Relaxed structures from a DFT study of these cases:
- tricarbonyl(2,3-dimethylbutadiene)ruthenium adsorbed on chlorinated monoclinic HfO2(-111), with 2.3 terminal Cl and 6.9 bridging Cl per nm²
- the reaction Ru(dmbd)(CO)3 → Ru(dmbd)(CO)2* + CO (Ru(dmbd)(CO)3 = tricarbonyl(2,3-dimethylbutadiene)ruthenium) on chlorinated monoclinic HfO2(-111), with 2.3 terminal Cl and 6.9 bridging Cl per nm²

They can include metastable forms and reference structures, such as a clean host or a free molecule. Learned potentials proposed many of the starting structures, and made any amorphous part.

A slab (C8Cl24H10Hf36O62Ru), relaxed in r2SCAN+rVV10 with the first 42 atoms held:
141
Lattice="11.8704 0 0 -4.9449 11.0328 0 0 0 32.5" pbc="T T F"
Cl 4.511 2.11 6
Cl -1.092 5.788 6.001
Cl 5.171 9.465 6
Cl -0.351 2.509 6.469
Cl 5.913 6.187 6.468
Cl 0.31 9.863 6.469
Cl 7.944 3.608 6.684
Cl 2.34 7.286 6.684
Cl -3.265 10.963 6.684
Cl 7.888 0.628 6.99
Cl 2.283 4.305 6.99
Cl -3.322 7.982 6.99
O 10.39 0.469 8.192
Hf 9.594 2.335 8.177
O 4.785 4.146 8.191
Hf 3.989 6.012 8.177
O -0.821 7.824 8.192
Hf -1.616 9.69 8.177
Hf 3.752 2.41 8.281
Hf -1.853 6.087 8.281
Hf 4.413 9.765 8.281
O 4.139 0.48 8.472
O -1.466 4.158 8.473
O 4.799 7.835 8.473
Hf 6.124 0.074 8.667
Hf 0.519 3.752 8.666
Hf 6.784 7.429 8.666
O 1.78 2.051 8.759
O 8.045 5.729 8.76
O 2.44 9.406 8.759
Hf 0.452 0.42 8.874
Hf 6.717 4.098 8.874
Hf 1.112 7.775 8.874
O 5.896 2.092 9.122
O 0.29 5.77 9.121
O 6.556 9.447 9.121
O -0.585 2.196 9.509
O 5.681 5.873 9.509
O 0.076 9.551 9.509
O 8.383 2.891 9.671
O 2.777 6.569 9.671
O -2.828 10.246 9.671
O 3.758 2.921 10.39
O -1.843 6.597 10.39
O 4.42 10.279 10.387
O 6.623 0.192 10.747
O 1.019 3.867 10.748
O 7.285 7.545 10.746
O 0.231 0.291 10.986
O 6.495 3.966 10.985
O 0.888 7.642 10.986
Hf 5.437 2.033 11.284
Hf -0.162 5.707 11.281
Hf 6.097 9.389 11.284
O 4.852 7.765 11.45
O 4.191 0.409 11.45
O -1.412 4.088 11.454
Hf -0.271 2.315 11.626
Hf 5.991 5.992 11.62
Hf 0.387 9.671 11.622
Hf 8.529 3.476 11.667
Hf 2.922 7.153 11.666
Hf -2.683 10.833 11.67
O 9.674 1.693 11.83
O 4.067 5.369 11.822
O -1.538 9.044 11.832
Hf 8.429 0.064 11.98
Hf 2.825 3.739 11.987
Hf -2.788 7.421 11.975
O 1.755 1.818 12.302
O 8.023 5.496 12.291
O 2.415 9.177 12.289
O 7.24 1.909 12.517
O 1.633 5.582 12.519
O -3.974 9.265 12.516
O 4.497 2.847 12.884
O -1.107 6.521 12.888
O 5.157 10.202 12.881
O -0.124 2.905 13.647
O 6.15 6.584 13.634
O 0.534 10.258 13.64
O 3.238 7.262 13.746
O 8.847 3.588 13.753
O -2.36 10.933 13.75
O 7.976 0.002 14.144
O -3.228 7.359 14.136
O 2.364 3.676 14.155
Hf 1.552 1.673 14.42
Hf 7.812 5.354 14.405
Hf 2.211 9.033 14.405
O 0.206 0.058 14.51
O 6.477 3.732 14.505
O 0.868 7.409 14.492
Hf 7.73 2.022 14.574
Hf 2.13 5.696 14.581
Hf -3.474 9.379 14.577
O 9.715 1.626 14.817
O 4.116 5.297 14.781
O -1.487 8.973 14.836
Hf 4.504 3.369 14.998
Hf -1.1 7.042 14.956
Hf 5.161 10.727 14.993
O 3.475 1.626 15.103
Hf -1.353 3.446 15.141
O -2.146 5.312 15.121
Hf 4.909 7.121 15.123
O 4.126 8.986 15.105
Hf -0.685 10.797 15.147
Cl 5.991 1.464 16.277
Cl 0.361 5.19 16.289
Cl 6.644 8.808 16.263
Cl 0.322 2.194 16.609
Cl 6.557 5.823 16.589
Cl 0.992 9.505 16.587
Cl 8.596 3.261 16.822
Cl 2.999 6.931 16.794
Cl -2.646 10.631 16.788
Cl 3.759 3.673 17.274
Cl -1.985 7.318 17.286
Cl 4.464 11.015 17.292
H 7.201 7.018 19.052
O 4.741 0.015 19.225
C -0.575 9.954 19.29
H -3.991 9.195 19.391
H 8.261 5.667 19.468
C 0.415 7.323 19.549
O 1.42 6.755 19.57
Ru -1.224 8.23 19.627
C 7.755 6.549 19.862
C -3.265 8.926 20.152
C -3.179 7.538 20.49
H 7.028 6.209 20.606
H -3.118 9.687 20.91
H -2.209 4.983 20.961
C -2.102 7.121 21.312
C -1.879 5.695 21.717
C -1.208 8.186 21.731
H -0.822 5.517 21.918
H -1.625 9.098 22.15
H -0.296 7.874 22.231
H -2.428 5.475 22.639

A slab (C8Cl24H10Hf36O62Ru), relaxed in r2SCAN+rVV10 with the first 42 atoms held:
141
Lattice="11.8704 0 0 -4.9449 11.0328 0 0 0 32.5" pbc="T T F"
Cl 4.512 2.11 6
Cl -1.092 5.788 6.001
Cl 5.172 9.465 6
Cl -0.351 2.509 6.469
Cl 5.913 6.187 6.468
Cl 0.31 9.863 6.469
Cl 7.944 3.608 6.684
Cl 2.34 7.286 6.684
Cl -3.265 10.963 6.684
Cl 7.888 0.628 6.99
Cl 2.283 4.305 6.99
Cl -3.322 7.982 6.99
O 10.39 0.469 8.192
Hf 9.594 2.335 8.177
O 4.785 4.146 8.191
Hf 3.989 6.012 8.177
O -0.821 7.824 8.192
Hf -1.616 9.69 8.177
Hf 3.752 2.41 8.281
Hf -1.853 6.087 8.281
Hf 4.412 9.765 8.281
O 4.139 0.48 8.472
O -1.466 4.158 8.473
O 4.799 7.835 8.473
Hf 6.124 0.074 8.667
Hf 0.519 3.752 8.666
Hf 6.784 7.429 8.666
O 1.78 2.051 8.759
O 8.045 5.728 8.76
O 2.44 9.406 8.759
Hf 0.452 0.42 8.874
Hf 6.717 4.098 8.874
Hf 1.112 7.775 8.874
O 5.896 2.092 9.122
O 0.29 5.77 9.121
O 6.556 9.447 9.121
O -0.585 2.196 9.509
O 5.68 5.873 9.509
O 0.076 9.551 9.509
O 8.383 2.891 9.671
O 2.778 6.569 9.671
O -2.828 10.246 9.671
O 3.758 2.921 10.389
O -1.843 6.597 10.39
O 4.42 10.279 10.387
O 6.623 0.192 10.747
O 1.019 3.868 10.747
O 7.285 7.545 10.746
O 0.23 0.291 10.985
O 6.495 3.966 10.985
O 0.888 7.642 10.986
Hf 5.437 2.033 11.284
Hf -0.162 5.707 11.281
Hf 6.097 9.389 11.284
O 4.852 7.765 11.45
O 4.191 0.409 11.45
O -1.412 4.088 11.454
Hf -0.271 2.315 11.625
Hf 5.991 5.991 11.619
Hf 0.387 9.671 11.622
Hf 8.529 3.476 11.667
Hf 2.921 7.153 11.666
Hf -2.683 10.832 11.669
O 9.674 1.693 11.829
O 4.066 5.369 11.822
O -1.538 9.044 11.831
Hf 8.429 0.063 11.98
Hf 2.825 3.739 11.986
Hf -2.788 7.42 11.975
O 1.755 1.818 12.302
O 8.023 5.496 12.291
O 2.415 9.177 12.289
O 7.239 1.909 12.517
O 1.633 5.582 12.519
O -3.974 9.265 12.516
O 4.497 2.846 12.884
O -1.107 6.521 12.888
O 5.157 10.202 12.881
O -0.124 2.905 13.646
O 6.15 6.584 13.634
O 0.533 10.258 13.641
O 3.238 7.262 13.746
O 8.846 3.587 13.753
O -2.361 10.933 13.75
O 7.975 0.003 14.144
O -3.228 7.359 14.136
O 2.364 3.676 14.154
Hf 1.551 1.673 14.419
Hf 7.811 5.354 14.405
Hf 2.21 9.034 14.405
O 0.206 0.058 14.51
O 6.477 3.732 14.505
O 0.868 7.409 14.492
Hf 7.73 2.022 14.574
Hf 2.13 5.696 14.581
Hf -3.474 9.379 14.577
O 9.715 1.626 14.816
O 4.117 5.297 14.781
O -1.487 8.972 14.836
Hf 4.503 3.369 14.998
Hf -1.1 7.042 14.956
Hf 5.161 10.727 14.993
O 3.474 1.626 15.105
Hf -1.353 3.446 15.141
O -2.146 5.311 15.121
Hf 4.909 7.122 15.123
O 4.127 8.986 15.104
Hf -0.686 10.797 15.147
Cl 5.99 1.465 16.277
Cl 0.361 5.188 16.288
Cl 6.643 8.808 16.263
Cl 0.322 2.194 16.608
Cl 6.557 5.823 16.589
Cl 0.992 9.507 16.588
Cl 8.596 3.262 16.822
Cl 2.998 6.931 16.793
Cl -2.646 10.629 16.789
Cl 3.759 3.674 17.274
Cl -1.977 7.316 17.287
Cl 4.463 11.015 17.291
H 7.261 6.941 19.051
O 4.721 0.02 19.231
C -0.584 9.955 19.292
H -3.986 9.133 19.417
H 8.321 5.598 19.495
C 0.451 7.342 19.544
O 1.466 6.792 19.578
Ru -1.204 8.219 19.625
C 7.808 6.483 19.873
C -3.252 8.872 20.173
C -3.138 7.483 20.5
H 7.074 6.15 20.613
H -2.106 4.944 20.942
H -3.12 9.628 20.938
C -2.046 7.081 21.31
C -1.787 5.658 21.701
C -1.17 8.162 21.729
H -0.725 5.503 21.892
H -0.249 7.867 22.22
H -1.605 9.061 22.158
H -2.323 5.418 22.626

A slab (C8Cl24H10Hf36O62Ru), relaxed in r2SCAN+rVV10 with the first 42 atoms held:
141
Lattice="11.8704 0 0 -4.9449 11.0328 0 0 0 32.5" pbc="T T F"
Cl 4.511 2.11 6
Cl -1.092 5.788 6.001
Cl 5.171 9.465 6
Cl -0.351 2.509 6.469
Cl 5.913 6.187 6.468
Cl 0.31 9.863 6.469
Cl 7.944 3.608 6.684
Cl 2.34 7.286 6.684
Cl -3.265 10.963 6.684
Cl 7.888 0.628 6.99
Cl 2.283 4.305 6.99
Cl -3.322 7.982 6.99
O 10.39 0.469 8.192
Hf 9.594 2.335 8.177
O 4.785 4.146 8.191
Hf 3.989 6.012 8.177
O -0.821 7.824 8.192
Hf -1.616 9.69 8.177
Hf 3.752 2.41 8.281
Hf -1.853 6.087 8.281
Hf 4.413 9.765 8.281
O 4.139 0.48 8.472
O -1.466 4.158 8.473
O 4.799 7.835 8.473
Hf 6.124 0.074 8.667
Hf 0.519 3.752 8.666
Hf 6.784 7.429 8.666
O 1.78 2.051 8.759
O 8.045 5.729 8.76
O 2.44 9.406 8.759
Hf 0.452 0.42 8.874
Hf 6.717 4.098 8.874
Hf 1.112 7.775 8.874
O 5.896 2.092 9.122
O 0.29 5.77 9.121
O 6.556 9.447 9.121
O -0.585 2.196 9.509
O 5.681 5.873 9.509
O 0.076 9.551 9.509
O 8.383 2.891 9.671
O 2.777 6.569 9.671
O -2.828 10.246 9.671
O 3.759 2.92 10.389
O -1.844 6.597 10.388
O 4.419 10.278 10.388
O 6.624 0.191 10.748
O 1.019 3.868 10.747
O 7.284 7.545 10.746
O 0.23 0.291 10.985
O 6.495 3.966 10.985
O 0.889 7.643 10.985
Hf 5.439 2.032 11.285
Hf -0.163 5.707 11.278
Hf 6.096 9.39 11.285
O 4.852 7.764 11.45
O 4.192 0.409 11.451
O -1.412 4.088 11.454
Hf -0.272 2.315 11.624
Hf 5.991 5.992 11.623
Hf 0.387 9.671 11.623
Hf 8.528 3.477 11.668
Hf 2.923 7.155 11.667
Hf -2.683 10.833 11.668
O 9.673 1.693 11.828
O 4.067 5.369 11.828
O -1.539 9.044 11.83
Hf 8.429 0.063 11.983
Hf 2.826 3.737 11.984
Hf -2.79 7.421 11.973
O 1.756 1.819 12.3
O 8.02 5.497 12.294
O 2.415 9.175 12.293
O 7.239 1.909 12.519
O 1.634 5.584 12.515
O -3.974 9.265 12.513
O 4.5 2.847 12.884
O -1.106 6.522 12.882
O 5.154 10.199 12.883
O -0.12 2.906 13.643
O 6.145 6.583 13.643
O 0.534 10.258 13.643
O 3.244 7.263 13.749
O -2.363 10.935 13.748
O 8.842 3.588 13.753
O 7.973 0 14.146
O 2.372 3.678 14.149
O -3.231 7.358 14.132
Hf 1.549 1.673 14.419
Hf 7.81 5.356 14.412
Hf 2.21 9.034 14.41
O 0.204 0.061 14.503
O 6.475 3.735 14.514
O 0.871 7.413 14.49
Hf 7.73 2.02 14.577
Hf 2.133 5.698 14.57
Hf -3.48 9.38 14.573
O 9.715 1.625 14.804
O 4.117 5.301 14.808
O -1.494 8.974 14.827
Hf -1.1 7.044 14.946
Hf 4.502 3.369 14.998
Hf 5.159 10.726 14.999
O 3.472 1.627 15.104
Hf -1.354 3.443 15.134
O -2.142 5.31 15.115
Hf 4.915 7.123 15.14
O 4.125 8.983 15.112
Hf -0.69 10.797 15.143
Cl 5.986 1.462 16.277
Cl 0.373 5.165 16.256
Cl 6.645 8.823 16.269
Cl 0.308 2.182 16.61
Cl 6.581 5.846 16.61
Cl 0.973 9.507 16.599
Cl 8.594 3.261 16.816
Cl 2.984 6.937 16.81
Cl -2.65 10.633 16.779
Cl 3.764 3.665 17.283
Cl -1.91 7.301 17.272
Cl 4.432 11.025 17.28
H -1.442 4.725 18.823
H 0.142 5.388 19.272
O -0.346 10.647 19.337
C -0.989 9.693 19.455
H 8.415 5.601 19.62
C -3.7 9.103 19.613
C -0.824 5.061 19.657
Ru -2.064 8.18 19.706
O 7.164 9.663 19.689
H -0.647 4.194 20.301
C 8.909 6.251 20.336
C -1.539 6.123 20.438
H 1.185 6.727 20.481
H 8.315 6.478 21.213
C -0.837 7.106 21.181
C 0.653 7.117 21.349
H 1.006 8.131 21.537
C -1.676 8.135 21.773
H 0.939 6.506 22.212
H -1.153 8.977 22.217
H -2.557 7.843 22.338

A slab (C8Cl24H10Hf36O62Ru), relaxed in r2SCAN+rVV10 with the first 42 atoms held:
141
Lattice="11.8704 0 0 -4.9449 11.0328 0 0 0 32.5" pbc="T T F"
Cl 4.512 2.11 6
Cl -1.092 5.788 6.001
Cl 5.172 9.465 6
Cl -0.351 2.509 6.469
Cl 5.913 6.187 6.468
Cl 0.31 9.863 6.469
Cl 7.944 3.608 6.684
Cl 2.34 7.286 6.684
Cl -3.265 10.963 6.684
Cl 7.888 0.628 6.99
Cl 2.283 4.305 6.99
Cl -3.322 7.982 6.99
O 10.39 0.469 8.192
Hf 9.594 2.335 8.177
O 4.785 4.146 8.191
Hf 3.989 6.012 8.177
O -0.821 7.824 8.192
Hf -1.616 9.69 8.177
Hf 3.752 2.41 8.281
Hf -1.853 6.087 8.281
Hf 4.412 9.765 8.281
O 4.139 0.48 8.472
O -1.466 4.158 8.473
O 4.799 7.835 8.473
Hf 6.124 0.074 8.667
Hf 0.519 3.752 8.666
Hf 6.784 7.429 8.666
O 1.78 2.051 8.759
O 8.045 5.728 8.76
O 2.44 9.406 8.759
Hf 0.452 0.42 8.874
Hf 6.717 4.098 8.874
Hf 1.112 7.775 8.874
O 5.896 2.092 9.122
O 0.29 5.77 9.121
O 6.556 9.447 9.121
O -0.585 2.196 9.509
O 5.68 5.873 9.509
O 0.076 9.551 9.509
O 8.383 2.891 9.671
O 2.778 6.569 9.671
O -2.828 10.246 9.671
O 3.76 2.92 10.389
O -1.844 6.597 10.388
O 4.419 10.279 10.387
O 6.624 0.191 10.748
O 1.019 3.868 10.746
O 7.284 7.544 10.746
O 0.23 0.291 10.985
O 6.495 3.966 10.985
O 0.889 7.643 10.985
Hf 5.439 2.032 11.285
Hf -0.163 5.707 11.277
Hf 6.096 9.39 11.284
O 4.852 7.764 11.449
O 4.192 0.409 11.451
O -1.413 4.088 11.454
Hf -0.272 2.315 11.624
Hf 5.991 5.992 11.623
Hf 0.387 9.671 11.623
Hf 8.527 3.477 11.668
Hf 2.923 7.155 11.667
Hf -2.683 10.833 11.668
O 9.673 1.693 11.828
O 4.067 5.369 11.829
O -1.539 9.044 11.83
Hf 8.429 0.063 11.983
Hf 2.826 3.737 11.984
Hf -2.79 7.42 11.973
O 1.756 1.819 12.299
O 8.02 5.497 12.295
O 2.414 9.176 12.293
O 7.239 1.909 12.52
O 1.634 5.584 12.515
O -3.975 9.265 12.512
O 4.5 2.847 12.884
O -1.106 6.522 12.881
O 5.153 10.198 12.882
O -0.121 2.905 13.643
O 6.144 6.583 13.643
O 0.532 10.257 13.643
O 3.244 7.263 13.749
O -2.363 10.934 13.747
O 8.841 3.588 13.753
O 7.972 0 14.146
O 2.372 3.678 14.148
O -3.231 7.359 14.132
Hf 1.548 1.672 14.418
Hf 7.81 5.356 14.412
Hf 2.21 9.034 14.41
O 0.203 0.061 14.5
O 6.474 3.736 14.515
O 0.871 7.413 14.489
Hf 7.729 2.021 14.578
Hf 2.134 5.698 14.568
Hf -3.482 9.38 14.572
O 9.714 1.625 14.804
O 4.117 5.301 14.809
O -1.495 8.973 14.831
Hf -1.1 7.044 14.947
Hf 4.501 3.369 14.999
Hf 5.158 10.726 14.998
O 3.471 1.626 15.104
Hf -1.356 3.444 15.133
O -2.144 5.312 15.117
Hf 4.915 7.123 15.14
O 4.125 8.983 15.113
Hf -0.69 10.797 15.144
Cl 0.374 5.16 16.249
Cl 5.985 1.464 16.278
Cl 6.644 8.822 16.268
Cl 0.306 2.18 16.609
Cl 6.581 5.846 16.611
Cl 0.974 9.508 16.599
Cl 8.598 3.262 16.818
Cl 2.982 6.936 16.811
Cl -2.657 10.633 16.775
Cl 3.754 3.665 17.282
Cl -1.891 7.297 17.279
Cl 4.434 11.025 17.28
H -1.193 4.745 18.888
H 0.345 5.574 19.2
O -0.373 10.739 19.289
C -0.98 9.763 19.419
C -3.661 9.046 19.637
C -0.556 5.172 19.663
H 8.651 5.549 19.701
Ru -1.978 8.206 19.709
O 7.179 9.559 19.72
H -0.248 4.353 20.322
C -2.745 6.238 20.393
H 1.366 6.949 20.409
C -1.315 6.196 20.455
C -0.651 7.23 21.163
H 8.544 6.448 21.282
C 0.84 7.332 21.283
H 1.139 8.369 21.433
C -1.532 8.219 21.765
H 1.187 6.763 22.152
H -1.046 9.095 22.182
H -2.379 7.886 22.358
